DD-RSH-CAM gives neutral Va(Te) in FrRb₃Te₂ (P4̄m2) (24-atom cell) a calculated largest spacing between adjacent energy levels near the Fermi level of 1.663 eV and a calculated energy of the lowest unoccupied state relative to the highest occupied state of 1.559 eV.
HSE predicts that Al₂TiO₅ (aluminum titanate) (Cmc2₁) has a calculated largest spacing between adjacent energy levels near the Fermi level of 5.030 eV and a calculated energy of the lowest unoccupied state relative to the highest occupied state of 5.030 eV.
When undoped MgY2S4 (phase not stated) is measured, the band gap is 2.38 eV (monoclinic). DD-r2SCANH predicts that neutral Va(Y) (6-fold site) in MgY₂S₄ (Cmc2₁) (28-atom cell) (remark: doubtful: the moment doesn't fit the electron count, so bands are partly filled on this k-mesh) has a calculated largest spacing between adjacent energy levels near the Fermi level of 1.288 eV, a calculated energy of the lowest unoccupied state relative to the highest occupied state of 0.000 eV, a net spin magnetic moment per cell of 2.25 Bohr magnetons and a highest spin magnetic moment among all atomic sites of 0.654 Bohr magnetons.
r2SCAN+rVV10 gives Sn substituting for Al in AlNbO4 (P2/c) (1 in 8) a calculated largest spacing between adjacent energy levels near the Fermi level of 3.529 eV and a calculated energy of the lowest unoccupied state relative to the highest occupied state of 0.000 eV.